First-principles data

anatase TiO2 (space group I41/amd), N on O's site next to Y on Ti's site, charge +1, spin 1/2, about Cs symmetry, nucleus: N with 1 O at 1.34 Å, 2 Ti at 1.98 to 2.13 Å and 1 Y at 2.42 Å, part of the defect and with the most spin
functional: HSE06
remark: the sign means little, as η is near 1
quadrupole coupling eQVzz/h of ¹⁴N: -4.56 MHz
field-gradient asymmetry η: 0.92

wurtzite GaN (space group P63mc), Mn on Ga's site next to P on N's site, charge 0, spin 2, about C3v symmetry, nucleus: N with 4 Ga at 1.98 to 2.01 Å, 2.65 Å from the atom with the most spin
functional: r2SCAN on HSE06 geometries
quadrupole coupling eQVzz/h of ¹⁴N: 0.48 MHz
net spin on the atom (in its Voronoi cell): 0.011 electrons

BN (space group F-43m), C on N's site next to S on N's site, charge +1, spin 1/2, about Cs symmetry, nucleus: N with 4 B at 1.53 to 1.59 Å, 2.57 Å from the atom with the most spin, mean of 2 alike
functional: PBEsol on HSE06 geometries
remark: the sign means little, as η is near 1
quadrupole coupling eQVzz/h of ¹⁴N: 0.46 MHz

β-Si<sub>3</sub>N<sub>4</sub> (space group P6<sub>3</sub>/m), pair made of a Hf-for-Si substitution and a C-for-Si substitution, charge -1, spin 1/2, about Cs symmetry, nucleus: N with 1 C at 1.46 Å and 2 Si at 1.74 to 1.78 Å, 1.46 Å from the atom with the most spin, mean of 2 alike
functional: PBEsol on HSE06 geometries
remark: the sign means little, as η is near 1
quadrupole coupling eQVzz/h of ¹⁴N: -3.07 MHz

hafnon (HfSiO<sub>4</sub>), pair made of a N-for-O substitution and an Al-for-Si substitution, charge +3, spin 1/2, about C1 symmetry, nucleus: N with 1 O at 1.16 Å, part of the defect and with the most spin
functional: r2SCAN on HSE06 geometries
quadrupole coupling eQVzz/h of ¹⁴N: 6.88 MHz
net spin on the atom (in its Voronoi cell): 0.697 electrons

sinoite (Si<sub>2</sub>N<sub>2</sub>O), Bi-for-Si substitution, charge 0, spin 1/2, about C1 symmetry, nucleus: N with 2 Si at 1.70 to 1.71 Å and 1 Bi at 2.10 Å, 3.35 Å from the atom with the most spin
functional: r2SCAN on HSE06 geometries
quadrupole coupling eQVzz/h of ¹⁴N: -2.42 MHz
net spin on the atom (in its Voronoi cell): 0.086 electrons

monoclinic ZrO<sub>2</sub>, pair made of a N-for-O substitution and a Ga-for-Zr substitution, charge +3, spin 1/2, on the O site with 3 Zr at a mean 2.09 Å, about C1 symmetry, nucleus: N with 2 O at 1.29 to 1.35 Å, 1 Ga at 1.94 Å and 1 Zr at 2.79 Å, part of the defect and with the most spin
functional: r2SCAN on HSE06 geometries
quadrupole coupling eQVzz/h of ¹⁴N: 4.50 MHz
net spin on the atom (in its Voronoi cell): 0.518 electrons

hexagonal GeO<sub>2</sub>, pair made of a N-for-O substitution and a N-for-O substitution, charge -1, spin 1/2, about C1 symmetry, nucleus: N with 2 Ge at 1.75 Å, part of the defect, 2.83 Å from the atom with the most spin
functional: r2SCAN on HSE06 geometries
remark: this charge is never the stable one
quadrupole coupling eQVzz/h of ¹⁴N: -3.67 MHz
net spin on the atom (in its Voronoi cell): 0.117 electrons